Calculated properties

Calculations on the B step (close-packed, with a triangular microfacet) on the (111) surface of CoSi2 (fluorite structure, unreconstructed, terrace ending in a whole Si-Co-Si layer, one layer high, from the vicinal (110) surface with terraces 4.3 Å wide, lowest-energy edge termination in PBEsol at midway chemical potentials, whose least coordinated atom is Co with 6 neighbours, stoichiometric) with GGA-PBEsol (remark: the same calculation in r2SCAN+rVV10 missed its lab check) yield a step energy per repeat unit along the edge of 712 meV and a formation energy per unit length of step edge of 189.4 meV/Å.

Calculations on the step along [010] on the (100) surface of Mo [Im-3m] (unreconstructed, one layer high, from the vicinal (901) surface with terraces 14.1 Å wide) with GGA-PBEsol (remark: the same calculation in r2SCAN+rVV10 missed its lab check; not converged with the slab's thickness or the k-mesh) yield a step energy per repeat unit along the edge of 20 meV and a formation energy per unit length of step edge of 6.4 meV/Å.

With r2SCAN+rVV10 on rescaled PBEsol geometries, we obtain for the [1-11] step on the (110) surface of Ta [Im-3m] (unreconstructed, one layer high, from the vicinal (5 4 -1) surface with terraces 12.1 Å wide) (remark: this method missed its lab check; run without spin, though a magnetic state lies lower) a step energy per repeat unit along the edge of 541 meV and a formation energy per unit length of step edge of 189.0 meV/Å.

With GGA-PBEsol, we obtain for the [001] step on the (110) surface of Cu [Fm-3m] (unreconstructed, one layer high, from the vicinal (650) surface with terraces 13.9 Å wide) (remark: the same calculation in r2SCAN+rVV10 missed its lab check) a step energy per repeat unit along the edge of 159 meV and a formation energy per unit length of step edge of 44.6 meV/Å.

Calculations on the close-packed A-step edge (square microfacet) on the (111) face of NiSi2 (fluorite structure, unreconstructed, terrace ending in a whole Si-Ni-Si layer, one layer high, from the vicinal (223) surface with terraces 15.4 Å wide, third lowest-energy edge termination in PBEsol at midway chemical potentials, whose least coordinated atom is Ni with 4 neighbours, with 1 fewer Si atom per period than the crystal and its terraces would have) with RPBE on rescaled PBEsol geometries (remark: the same calculation in r2SCAN+rVV10 missed its lab check) yield a step-edge formation energy per repeat (Δμ at the centre of the window between the elemental limits) of 720 meV, a ledge energy per unit length at the centre of the chemical potential window set by the pure elements of 185.9 meV/Å, a ledge energy per edge period in equilibrium with a pure nickel reservoir of 486 meV and a ledge energy per edge period in equilibrium with a pure silicon reservoir of 954 meV.

Calculations on the [1-11] step on the (110) surface of MoSi2 (C11b structure, unreconstructed, one layer high, from the vicinal (4 3 -1) surface with terraces 13.7 Å wide, second lowest-energy edge termination in PBEsol at midway chemical potentials, whose least coordinated atom is Si with 5 neighbours, with 1 more Si atom per period than the crystal and its terraces would have) with RPBE on rescaled PBEsol geometries (remark: the same calculation in r2SCAN+rVV10 missed its lab check) yield a step-edge formation energy per repeat (Δμ at the centre of the window between the elemental limits) of 699 meV, a ledge energy per unit length at the centre of the chemical potential window set by the pure elements of 153.1 meV/Å, a ledge energy per edge period in equilibrium with a pure molybdenum reservoir of 1048 meV and a ledge energy per edge period in equilibrium with a pure silicon reservoir of 349 meV.

Calculations on the B step (close-packed, with a triangular microfacet) on the N-ended (111) surface of TiN [Fm-3m] (unreconstructed, one layer high, from the vicinal (553) surface with terraces 11.2 Å wide, lowest-energy edge termination in PBEsol at midway chemical potentials, whose least coordinated atom is N with 3 neighbours, with 0.67 fewer N atoms per period than the crystal and its terraces would have) with LDA on rescaled PBEsol geometries (remark: the same calculation in r2SCAN+rVV10 missed its lab check; the unreconstructed terrace may be unstable against steps) yield a step-edge formation energy per repeat (Δμ at the centre of the window between the elemental limits) of -723 meV, a ledge energy per unit length at the centre of the chemical potential window set by the pure elements of -244.5 meV/Å, a ledge energy per edge period in equilibrium with a pure titanium reservoir of -2175 meV and a ledge energy per edge period in equilibrium with a pure nitrogen reservoir of 729 meV.

With GGA-PBEsol, we obtain for the [1-11] step on the (110) surface of W [Im-3m] (unreconstructed, one layer high, from the vicinal (4 3 -1) surface with terraces 9.0 Å wide) (remark: the same calculation in r2SCAN+rVV10 missed its lab check) a step energy per repeat unit along the edge of 548 meV and a formation energy per unit length of step edge of 200.5 meV/Å.

With RPBE on rescaled PBEsol geometries, we obtain for the step along [010] on the Al-ended (100) surface of NiAl [Pm-3m] (unreconstructed, one layer high, from the vicinal (201) surface with terraces 5.7 Å wide, lowest-energy edge termination in PBEsol at midway chemical potentials, whose least coordinated atom is Al with 8 neighbours, with 0.5 fewer Al atoms per period than the crystal and its terraces would have) (remark: the same calculation in r2SCAN+rVV10 missed its lab check; not converged with the slab's thickness or the k-mesh; the unreconstructed terrace may be unstable against steps) a step-edge formation energy per repeat (Δμ at the centre of the window between the elemental limits) of -40 meV, a ledge energy per unit length at the centre of the chemical potential window set by the pure elements of -13.6 meV/Å, a ledge energy per edge period in equilibrium with a pure nickel reservoir of -362 meV and a ledge energy per edge period in equilibrium with a pure aluminum reservoir of 282 meV.

With LDA on rescaled PBEsol geometries, we obtain for the [010] step on the (100) surface of Rh [Fm-3m] (unreconstructed, one layer high, from the vicinal (701) surface with terraces 13.2 Å wide) (remark: the same calculation in r2SCAN+rVV10 missed its lab check) a step energy per repeat unit along the edge of 505 meV and a formation energy per unit length of step edge of 134.4 meV/Å.

Calculations on the step along [001] on the (110) surface of WSi2 (C11b structure, unreconstructed, one layer high, from the vicinal (530) surface with terraces 9.1 Å wide) with RPBE on rescaled PBEsol geometries (remark: the same calculation in r2SCAN+rVV10 missed its lab check) yield a step energy per repeat unit along the edge of 864 meV and a formation energy per unit length of step edge of 109.5 meV/Å.

With LDA on rescaled PBEsol geometries, we obtain for the step running along [1-210] that results from misorientation towards (10-10) on the (10-11) surface of Ru [P63/mmc] (unreconstructed, terrace ending in a close pair of planes, one layer high, from the vicinal (20-21) surface with terraces 8.5 Å wide, lowest-energy edge termination in PBEsol, whose least coordinated atom is Ru with 8 neighbours) (remark: the same calculation in r2SCAN+rVV10 missed its lab check; depends on the convention for the terraces' area, here their perpendicular projection) a step energy per repeat unit along the edge of 310 meV and a formation energy per unit length of step edge of 116.0 meV/Å.